Calculated properties

With r2SCAN, we obtain for HfVPd6 in P63/mmc a nearest neighbours (Pd–Pd) of 2.76 Å, a nearest neighbours (V–Pd) of 2.77 Å and a nearest neighbours (Hf–Pd) of 2.78 Å. With r2SCAN+rVV10, we obtain for SnK₂P₂ in No. 72 a nearest neighbours (Sn–P) of 2.53 Å and a nearest neighbours (K–P) of 3.27 Å. With r2SCAN, we obtain for ScAl3 in I4/mmm a nearest neighbours (Al–Al) of 2.85 Å and a nearest neighbours (Sc–Al) of 2.85 Å. Calculations on Al₃PdRu₂ in No. 123 with r2SCAN yield a nearest neighbours (Ru–Al) of 2.52 Å and a nearest neighbours (Pd–Al) of 2.68 Å. Calculations on K₂CuCr₂O₈·2H₂O in No. 2 with r2SCAN+U yield a nearest neighbours (O–H) of 0.99 Å, a nearest neighbours (Cr–O) of 1.61 Å, a nearest neighbours (Cu–O) of 1.95 Å and a nearest neighbours (K–O) of 2.68 Å. With r2SCAN+rVV10, we obtain for Ga₂GeSe₆ in No. 15 a nearest neighbours (Ga–Se) of 2.34 Å and a nearest neighbours (Ge–Se) of 2.35 Å. Calculations on BaScB₂O₆ in No. 148 with r2SCAN yield a nearest neighbours (B–O) of 1.36 Å, a nearest neighbours (Sc–O) of 2.08 Å and a nearest neighbours (Ba–O) of 2.85 Å. With r2SCAN, we obtain for ThY₂Ce₃N₆ in No. 12 a nearest neighbours (Y–N) of 2.49 Å, a nearest neighbours (Th–N) of 2.51 Å and a nearest neighbours (Ce–N) of 2.53 Å. Calculations on GaCuRbF₆ in No. 5 with r2SCAN yield a nearest neighbours (Ga–F) of 1.85 Å, a nearest neighbours (Cu–F) of 1.93 Å and a nearest neighbours (Rb–F) of 2.79 Å. Calculations on BiAu₂Ag₅ in No. 71 with r2SCAN yield a nearest neighbours (Ag–Au) of 2.78 Å and a nearest neighbours (Bi–Bi) of 3.02 Å. With r2SCAN, we obtain for MnCs₃H₅ in No. 140 a nearest neighbours (Mn–H) of 1.77 Å and a nearest neighbours (Cs–H) of 3.06 Å. Calculations on K₃SbSeS₃ in No. 161 with r2SCAN+rVV10 yield a nearest neighbours (Sb–S) of 2.35 Å, a nearest neighbours (Sb–Se) of 2.49 Å and a nearest neighbours (K–S) of 3.12 Å.